Formula & Symmetry & Case & Theory & Result \\
\hline
Al4NPSb2 & R3m, No. 160 & - & PET-OMat-S (machine-learned potential) & lowest optical phonon at the zone centre (negative if imaginary) 33.65 cm⁻¹ \\
perovskite CsCdF3 & - & +1% isotropic strain within the (111) plane & PBE & lowest optical phonon at the zone centre (negative if imaginary) 69.13 cm⁻¹; mean electronic relative permittivity 2.605; long-wavelength refractive index (mean over directions) 1.614; birefringence (extraordinary less ordinary index) -0.002 \\
calcite-type GaBO3 & - & - & PBE & lowest optical phonon at the zone centre (negative if imaginary) 198.8 cm⁻¹ \\
HfTe2 & P-3m1, No. 164 & - & LDA & lowest optical phonon at the zone centre (negative if imaginary) 106.2 cm⁻¹ \\
GaP & P63mc, No. 186 & using the InP cell parameters & PBE & lowest optical phonon at the zone centre (negative if imaginary) 80.54 cm⁻¹ \\
Nb3CN2 & C2/m, No. 12 & - & PET-MAD-S 1.6 (machine-learned potential) & lowest optical phonon at the zone centre (negative if imaginary) -88.97 cm⁻¹ \\
Ni4SiGe3 & R3, No. 146 & - & MACE-MPA-0 (machine-learned potential) & lowest optical phonon at the zone centre (negative if imaginary) 103.7 cm⁻¹ \\
GdGa2AlO6 & Cm & - & SevenNet-l3i5 (machine-learned potential) & lowest optical phonon at the zone centre (negative if imaginary) 64.74 cm⁻¹ \\